Task: estimate the rev-vdW-DF2 result for 2H-TaTe2 (P63/mmc).
Answer: E_f -0.31 eV/atom

Task: estimate the r2SCAN+rVV10 result for monoclinic Cs₄PtCO₃ (Cm).
Answer: average volume per atom 25.8 Å³ per atom

Q: What does r²SCAN give for tetragonal CsRbIn₂F₆ (I-4)?
A: The E_f is -2.71 eV/atom.

Q: What does r²SCAN give for orthorhombic GdNiC₂ (Amm2)?
A: The E_f is -0.39 eV/atom.

Q: What does r²SCAN give for Mn2FeGaN (C2/m)?
A: The net magnetization is 0.00 μB per atom.

Task: estimate the r2SCAN+rVV10 with independent particles and HSE06's gap result for SnI2F2 (Cmce) (gap: HSE06, wavelength: 589, thickness: 500).
Answer: ion-clamped dielectric constant within the independent-particle approximation (IPA) 4.23

Q: What does r2SCAN+rVV10 give for rhombohedral bismuthyl iodide (R-3m)?
A: The net magnetization is 0.00 μB per atom.

Q: What does r²SCAN give for hexagonal ScMn₆AlGe₅ (P-6m2)?
A: The E_f is -0.29 eV/atom.